{"compound": "Ge2Bi2Se5", "system": "sheet, -0.5% biaxial strain in its plane", "method": "TPSS", "remark": "doubtful", "directionally averaged hole effective mass (harmonic mean) [mₑ]": 0.923}
{"compound": "NiIrPt4Al8", "space_group": "P2/m", "method": "PBEsol", "volume [Å^3/atom]": 14.9}
{"compound": "C4MnNSe5", "space_group": "C2/c", "method": "r2SCANh", "computed band gap Eg [eV]": 1.60}
{"compound": "Bi2InO4F", "space_group": "C2/m", "method": "HSE06+BSE", "median optical transition energy [eV]": 6.039}
{"compound": "TiTe", "space_group": "Cmcm", "method": "r2SCAN", "remark": "doubtful: it includes the strain energy of another functional's geometry", "enthalpy of formation [eV per atom]": -0.67}
{"compound": "MnAl6Ge2", "space_group": "P-62m", "method": "PBEsol", "remark": "without LO-TO splitting", "top zone-centre optical mode [cm-1]": 327}
{"compound": "TaAg8", "space_group": "I4/mmm", "system": "under biaxial strain of -1.6% in the (001) plane", "method": "PET-OMat-S (machine-learned potential)", "volume [Å^3/atom]": 17.7}
{"compound": "Nb2TaC2", "space_group": "C2/c", "method": "r2SCAN", "bulk elastic modulus [GPa]": 245}